Crystal; Theory; Work of separation [J/m²]; Shortest distance across [Å]; Contact potential [eV]
I41/amd Zr9S2(110) on Pm-3m ZrRh3(110); r²SCAN+rVV10; 5.38; 2.47; -0.944